Simulation summary

compound	system	theory	remark	result
free-standing GeO2(001) (α-PbO2-type parent phase, Pbcn, No. 60, thickness of 6 cation layers)	planes indexed in a 4.3 × 5.3 × 4.8 Å lattice, (2×1) surface mesh, loading of 2 HF/46 Å² on each face	r2SCAN+rVV10	not checked against measurements	cation layer 1 effective coordination number (layers numbered from the surface, mean of top and bottom) 5.2; cation layer 2 effective coordination number (layers numbered from the surface, mean of top and bottom) 5.9; cation layer 3 effective coordination number (layers numbered from the surface, mean of top and bottom) 6.0
amorphous ZrO2 on an amorphous SiO2 substrate	O atom (bonded to 1 Si at 1.63 Å and 2 Zr at 2.12 to 2.19 Å; 5.0 Å from the defect's centre; 0.1 Å into the amorphous ZrO2 from the interface) at an O vacancy (charge 0; 2.8 Å into the amorphous ZrO2 from the interface) in a stack	HSE	one small model of the interface; includes a wider rearrangement of the stack; atoms move off their sites	ground-state intrinsic atomic orbital (IAO) charge on the oxygen atom -0.84 e